formula; case; method; remark; stable defect charge at EF − EV = 0, with EV that of a-InGaZnO₄ [e]; stable charge q with the Fermi energy at the amorphous InGaZnO₄ conduction-band edge [e]
an O vacancy near the interface of amorphous SiO2 on amorphous InGaZnO4 (model 2); 6.6 Å into the amorphous InGaZnO4 from interface 1; TASK; "one site in one model; shallow levels aren't counted; a nearby site is lower; a lower state of another sort isn't counted; a lower structure may be missing"; 2; 0.00
an O vacancy with added 2 Cl near the interface of amorphous Al2O3 on amorphous InGaZnO4; 0.6 Å into the amorphous Al2O3 from interface 1; hybrid DFT (HSE06); "one site in one model; shallow levels aren't counted"; 2; 0.00